First-principles data

r2SCAN run on (010)-oriented Zn9Ni3Tm surface (C2/m), no spin finished: surface energy γ = 1.5 J m⁻²
r2SCAN run on UNi2Ge2 (I4/mmm), (103) surface finished: surface energy γ = 1.2 J m⁻²
r2SCAN run on (015)-oriented Zn5Ca2Si surface (Amm2) finished: surface energy γ = 0.9 J m⁻²
r²SCAN+U run on (10-1)-oriented trivanadium pentoxide surface (P2/c) finished: surface energy γ = 1.4 J m⁻²